crystal	symmetry	system	functional	result
SiC	Cm	+0.8% [010] uniaxial strain	DFT-PBE	mean density of states in a window of roughly ±0.2 eV centred on EF 0.196 states/eV per atom; strain energy Es 0.544 meV/atom; applied uniaxial stress (σ > 0 for tension) 1.933 GPa
V6BiN2	P312	-	DFT (r2SCAN)	mean density of states in a window of roughly ±0.2 eV centred on EF 0.824 states/eV per atom
FePdAsCl	Pmm2	-	DFT-PBEsol	mean density of states in a window of roughly ±0.2 eV centred on EF 0.864 states/eV per atom; average Fermi velocity 1.982 10⁵ m/s; spin polarization P close to the Fermi level -39.36 %; largest on-site spin moment 2.772 μ_B
RuZr2N3	P-3m1	on the lattice of TiZr2N3	LAK	mean density of states in a window of roughly ±0.2 eV centred on EF 0.292 states/eV per atom